Calculated properties

## CdZnGeO4 (I212121), neutral Ge interstitial, 28-atom cell
DFT-r2SCAN results
maximum host-atom displacement: 1.525 Å

## ordered YTe<sub>0.5</sub>Se<sub>0.5</sub> (#99), (110) facet, 11.6-Å-thick slab
DFT-r2SCAN results
surface energy σ: 0.4 J/m²